First-principles data

- yttrium-doped HfO2, antipolar orthorhombic phase (Pbca), 12.5% of cation sites doped, 3.12% of oxygen sites vacant as compensation, epitaxial constraint: polar phase (111), biaxial strain 0%, orientation of lowest energy for this phase, 1 SQS, Hf28Y4O62: r²SCAN+rVV10 volume per cation 33.68 Å^3, average in-plane stress (positive = tensile, negative = compressive) -0.8 GPa
- Li-doped wurtzite ZnO with 4.17% cation substitution and compensating O vacancies on 2.08% of O sites, 0 GPa, Zn46Li2O47 quasirandom supercell, single configuration: r²SCAN+rVV10 volume per cation 23.46 Å^3, c/a lattice parameter ratio 1.608, average internal parameter u 0.3811